Calculations on W3Rh (space group Fm-3m, No. 225) with PET-OMat-S (machine-learned potential) (remark: without LO-TO splitting) yield a maximum zone-center phonon frequency (no LO-TO splitting) of 169 cm⁻¹.
Calculations on Sr2TaNO3 (space group Cmcm, No. 63) (under biaxial strain of -3.6% in the (010) plane, other dimensions fixed) with r2SCAN (remark: without LO-TO splitting) yield a maximum zone-center phonon frequency (no LO-TO splitting) of 1068 cm⁻¹.